DFT results

r2SCAN+rVV10 run on B4C (Cm) finished: enthalpy of formation = -0.13 eV atom⁻¹ [experimental value: B4C (R-3m): formation enthalpy = -0.148 eV/atom (298 K)]